Computed values

Q: What does r2SCAN+rVV10 shifted to the HSE06 gap give for InNaTe2 [I4/mcm]?
A: The refractive index at 589 nm (E ⊥ c) is 3.24 and the index of refraction for c-polarized light (589 nm) is 3.63.

Task: estimate the r2SCAN shifted to the HSE06 gap result for YZn3As3 [P63/mmc].
Answer: refractive index at 589 nm (E ⊥ c) 4.28 and index of refraction for c-polarized light (589 nm) 4.77

Q: What does r2SCAN+rVV10 shifted to the HSE06 gap give for SrGaAlSe4 [P4/nbm]?
A: The refractive index at 589 nm (E ⊥ c) is 2.43 and the index of refraction for c-polarized light (589 nm) is 2.62.

Q: What does r2SCAN+U shifted to the HSE06 gap give for Li7UO6 [R3]?
A: The refractive index at 589 nm (E ⊥ c) is 1.80 and the index of refraction for c-polarized light (589 nm) is 1.85.